compound	case	functional	remark	reaction energy of the conversion [eV]
bare (111) facet of bixbyite-structured In2O3	reaction In* + Ga(CH3)3(g) → [1 Ga in In's place]* + In(CH3)3(g) at a top In atom (originally bonded to 5 O), periodic surface cell, 1.78 nm² in area	RPBE//r2SCAN+rVV10	not checked against measurements	0.40
bare monoclinic HfO2(-111)	reaction Hf* + NbF5(g) → [1 Nb in Hf's place, with 1 F adsorbed]* + HfF4(g) at a top Hf atom (originally bonded to 6 O), 1.31 nm² cell	HSE06-D3(BJ)//r2SCAN+rVV10	not checked against measurements	-0.76
bare alpha-Al2O3(0001)	reaction Al* + TiF4(g) → [1 Ti in Al's place, with 1 F adsorbed]* + AlF3(g) at a top Al atom (originally bonded to 3 O), periodic surface cell, 1.37 nm² in area	r2SCAN+rVV10	not checked against measurements	-0.56
unpassivated CaO(100) surface	reaction Ca* + Al(CH3)3(g) → [1 Al in Ca's place, with 1 CH3 adsorbed]* + Ca(CH3)2(g) at a top Ca atom (originally bonded to 5 O), periodic surface cell, 1.37 nm² in area	rev-vdW-DF2//r2SCAN+rVV10	not checked against measurements	2.71